Computed values

compound & symmetry & case & theory & result \\
\hline
Sn3Nb3C4Ge2 & P3m1 & - & DFT-LDA & electronic density of states near the Fermi level (within about 0.4 eV) 0.493 states/eV per atom \\
GeSi5N8 & Pm & -2.4% biaxial strain in the (010) plane, other dimensions held & GFN1-xTB (tight binding) & E(ε) − E(0) 19.39 meV/atom; mean in-plane stress (negative in compression) -11.73 GPa \\
BaSr3Si4N8 & Cm & - & HSE06@PBE & calculated Eg 4.00 eV \\
intermetallic Ir3Cu5 & Cmm2 & on the lattice of Ir3Co5 & PW91 & electronic density of states near the Fermi level (within about 0.2 eV) 0.673 states/eV per atom \\
WO2Se & P4/mmm & - & GGA-PBE & lattice constant a 3.803 angstrom; lattice constant c 5.064 angstrom; volumetric mass density 6.685 g/cm^3; average nearest-neighbor distance 2.059 angstrom \\
titanium platinum silicide TiPtSi2 & Pmmm & - & GGA-PBEsol & longest Si–neighbour distance in the first coordination sphere 2.831 angstrom \\
Ti3Mo3C2N4 & P-3m1 & - & r²SCAN & calculated Eg 0.00 eV \\
NbOSe & Cmmm & - & GGA-PBE & atomic volume 16.8 Å³/atom \\